Calculated properties

tetragonal WGe<sub>2</sub> (tungsten digermanide) in I4/mmm, (0 0 1) face, 8.3 Å film by PBE → density of electronic states g(E) within roughly 0.2 eV on either side of the Fermi level 0.665 states/eV per atom
Fe3Co2Pt in P4/mmm by PBE → density of electronic states g(E) within roughly 0.2 eV on either side of the Fermi level 0.730 states/eV per atom, spin polarization P close to the Fermi level -57.04 %, G<sub>H</sub> 82.70 GPa, Hill Young's modulus E<sub>H</sub> 217.1 GPa, elastic stiffness c11 291.4 GPa, elastic stiffness c12 108.6 GPa
trigonal TaNbCN(11-20) slab in P3m1, 4.5 Å film by PBEsol → density of electronic states g(E) within roughly 0.2 eV on either side of the Fermi level 0.667 states/eV per atom
white tin (tin), (1 1 0) face, 10.5 Å film by LDA (VWN) (remark: doubtful) → density of electronic states g(E) within roughly 0.2 eV on either side of the Fermi level 0.644 states/eV per atom
NiAl in Pmmn by PBE → density of electronic states g(E) within roughly 0.2 eV on either side of the Fermi level 0.602 states/eV per atom, ⟨v<sub>F</sub>⟩ 4.368 10⁵ m/s
monoclinic HfZrSe<sub>2</sub>Te<sub>2</sub> in Pm by PBE+D3(BJ) (remark: doubtful: the k-mesh, or the interpolation on it, may be too coarse) → density of electronic states g(E) within roughly 0.2 eV on either side of the Fermi level 0.219 states/eV per atom
oP10-iron tetraboride by LDA → density of electronic states g(E) within roughly 0.2 eV on either side of the Fermi level 0.314 states/eV per atom
C16 Al<sub>2</sub>Cu(1 0 1) slab, 9.4 Å film by PBE → density of electronic states g(E) within roughly 0.2 eV on either side of the Fermi level 0.392 states/eV per atom
alpha-tungsten monoboride(1 1 0) slab, 4.4 Å film by r²SCAN → density of electronic states g(E) within roughly 0.2 eV on either side of the Fermi level 0.355 states/eV per atom
C54 titanium disilicide(0 0 1) slab, 4.2 Å film by vdW-DF-cx → density of electronic states g(E) within roughly 0.2 eV on either side of the Fermi level 0.792 states/eV per atom
orthorhombic Pt<sub>2</sub>InAs(1 0 0) slab in Pmn2<sub>1</sub>, 3.7 Å film by r²SCAN+rVV10 → density of electronic states g(E) within roughly 0.2 eV on either side of the Fermi level 0.585 states/eV per atom
PdNiGe2 in Pmc21, (010) surface, 12.0 Å film by optB88-vdW → density of electronic states g(E) within roughly 0.2 eV on either side of the Fermi level 0.466 states/eV per atom
rhombohedral MoIr in R-3m by PBEsol → density of electronic states g(E) within roughly 0.2 eV on either side of the Fermi level 0.793 states/eV per atom, ⟨v<sub>F</sub>⟩ 6.360 10⁵ m/s
hexagonal AuAg(11-20) slab in P-6m2, 8.7 Å film by PBE → density of electronic states g(E) within roughly 0.2 eV on either side of the Fermi level 0.353 states/eV per atom
tetragonal AuCuFe<sub>2</sub>Bi<sub>2</sub> in P-4m2 by AM05 → density of electronic states g(E) within roughly 0.2 eV on either side of the Fermi level 0.986 states/eV per atom, spin polarization P close to the Fermi level -56.30 %, max. atomic spin moment m<sub>s</sub> 2.590 μB
MnP-type zirconium monotelluride(0 0 1) slab, 14.1 Å film by PBE → density of electronic states g(E) within roughly 0.2 eV on either side of the Fermi level 0.810 states/eV per atom
rhombohedral TiTaCN(11-20) slab in R3m, 9.2 Å film by PBE (remark: doubtful) → density of electronic states g(E) within roughly 0.2 eV on either side of the Fermi level 0.299 states/eV per atom
trigonal PtNiSi(11-20) slab in P3m1, 3.9 Å film by PBE → density of electronic states g(E) within roughly 0.2 eV on either side of the Fermi level 0.615 states/eV per atom
rhombohedral ZnSiS<sub>3</sub> in R3m, isolated sheet, 3 layers by PBEsol → density of electronic states g(E) within roughly 0.2 eV on either side of the Fermi level 0.237 states/eV per atom
Heusler TiRu2Al in Fm-3m, (110) surface, 8.5 Å film by r²SCAN → density of electronic states g(E) within roughly 0.2 eV on either side of the Fermi level 0.616 states/eV per atom
Mo in Im-3m by r²SCAN → density of electronic states g(E) within roughly 0.2 eV on either side of the Fermi level 0.566 states/eV per atom, ⟨v<sub>F</sub>⟩ 8.292 10⁵ m/s
IrGe, (001)-oriented film, about 9 Å thick, with Pb for the outermost Ge by rSCAN → density of electronic states g(E) within roughly 0.2 eV on either side of the Fermi level 0.558 states/eV per atom
Janus PtSSe in P3m1, sheet, 3 layers by LDA (remark: doubtful) → density of electronic states g(E) within roughly 0.2 eV on either side of the Fermi level 0.166 states/eV per atom
rutile molybdenum dioxide(0 0 1) slab, 4.0 Å film by PBEsol → density of electronic states g(E) within roughly 0.2 eV on either side of the Fermi level 0.289 states/eV per atom
CsCl-type RuSi in Pm-3m by r²SCAN (remark: doubtful) → density of electronic states g(E) within roughly 0.2 eV on either side of the Fermi level 0.105 states/eV per atom
orthorhombic CoNiB<sub>2</sub> in Amm2 by PBE → density of electronic states g(E) within roughly 0.2 eV on either side of the Fermi level 0.528 states/eV per atom, ⟨v<sub>F</sub>⟩ 3.220 10⁵ m/s, G<sub>H</sub> 130.4 GPa, Hill Young's modulus E<sub>H</sub> 338.4 GPa, Poisson's ratio (Voigt–Reuss–Hill average) 0.297, longitudinal wave speed c<sub>L</sub> in a polycrystal 7.878 km s⁻¹
orthorhombic YCoC<sub>2</sub>(0 1 0) slab in Amm2, 11.3 Å film by PBE → density of electronic states g(E) within roughly 0.2 eV on either side of the Fermi level 0.393 states/eV per atom
trigonal Pd<sub>3</sub>PtTe<sub>4</sub>(10-10) slab in P-3m1, 7.2 Å film by PBEsol → density of electronic states g(E) within roughly 0.2 eV on either side of the Fermi level 0.488 states/eV per atom
rhombohedral GaSbP<sub>6</sub> in R3m by r²SCAN → density of electronic states g(E) within roughly 0.2 eV on either side of the Fermi level 0.178 states/eV per atom
orthorhombic MoCoSi(1 0 0) slab in Pnma, 12.1 Å film by PBEsol → density of electronic states g(E) within roughly 0.2 eV on either side of the Fermi level 0.956 states/eV per atom
orthorhombic copper diselenide(0 1 0) slab, 6.1 Å film by r²SCAN → density of electronic states g(E) within roughly 0.2 eV on either side of the Fermi level 0.502 states/eV per atom
tetragonal ZrNb<sub>2</sub>CN<sub>2</sub>(0 0 1) slab in I4/mmm, 20.0 Å film by PBE → density of electronic states g(E) within roughly 0.2 eV on either side of the Fermi level 0.347 states/eV per atom